DFT results

Task: estimate the r2SCAN+SOC result for Nb3TiCN3 (R3m).
Answer: density of states within about 0.2 eV of the Fermi level 0.334 states/eV per atom

Q: What does r2SCAN+rVV10 give for Al3ZnCo2 (P4/mmm)?
A: The volume is 12 Å³ per atom.